We ran r²SCAN, averaged at 300 K on SrMn2N2 (I4/mmm) and found that its avg. mh* is 1.20 m₀.

We ran r²SCAN with independent particles and HSE06's gap, at 589 nm on O₃SnTi (P3̄1m) and found that its birefringence at 589 nm (if below the direct band gap) is 0.126 and its refractive index n at 589 nm (below the direct band gap) is 2.00.

We ran r2SCAN on NiS₂ (P4̄m2) and found that its magnetization M is 0.00 Bohr magnetons per atom.

When GeScZn (Pnma) is calculated with PBE, the volume per atom is 17.7 Å³/atom.

We ran r²SCAN+rVV10 on rock-salt HNa and found that its ρ_calc is 1.46 g/cc, its formation energy with respect to competing phases is -298 meV/atom and its cohesive energy is 2.03 eV/atom. Experiment gives it a density of 1.4 g/cm³ (rock-salt) and a cohesive energy of 1.99 eV per atom (atomization energy per formula unit).

We ran r2SCAN on As₂FeGa (I4̄2d) and found that its CBM effective mass is 1.21 m₀.

We ran r2SCAN on Ba₂H₆Mg (P3̄m1) and found that its theoretical minimum direct band gap is 3.56 eV.

We ran HSE06 with spin-orbit coupling on ClO₂PbY (I4mm) and found that its uniaxial spin fraction at the CB edge (HSE06) is 50 %, its CBM spin splitting (HSE06) is 2 meV, its bandgap calculated using HSE06 with SOC is 4.10 eV, its HSE06 spin-splitting energy ΔE at the VBM is 22 meV, its Rashba spin-orbit coupling parameter at the bottom of the conduction band in HSE06 is 0.28 eV Å and its HSE06 overall share of conduction-band-edge spins along a single axis is 50 %.

We ran r²SCAN+rVV10 on BaBr₄K₂ (I4̄2d) and found that its ρ_calc is 3.85 g/cc, its formation energy with respect to competing phases is 2 meV/atom and its cohesive energy is 3.65 eV/atom.

When NaNiO₄Sm (I4mm) is calculated with r2SCAN, the volume per atom is 11.3 Å³/atom.

When Br₃GeLi (R3̄) is calculated with r²SCAN+rVV10, the theoretical band gap is 3.15 eV.

We ran r2SCAN on Li₂SbSn (Fm3̄m) and found that its minimum plasma frequency over polarization directions is 9.15 eV, its α_sol (flat surface) is 10 %, its plasmonic figure of merit −ε′/ε″ at 300 nm is 0.00, its optical reflectance for 300 nm light is 31 %, its daylight transmittance at a film thickness of 10 nm is 38 % and its reflectance difference between polarizations at 300 nm is 0 points.